Compound, Symmetry, Theory, Result, experimental value
hexagonal CaMg2, "P6_3/mmc, No. 194", PBEsol, cell parameter a 6.185 Å; cell length c 10.000 Å, "a = 6.23, c = 10.12 Å (hexagonal, phase in as-cast multiphase Mg-Ca-Mn-Zr-Y alloy, XRD)"
MgCu2-type CePt2, -, RPBE, cell parameter a 7.827 Å, a = 7.723 Å (C15 Cu2Mg type)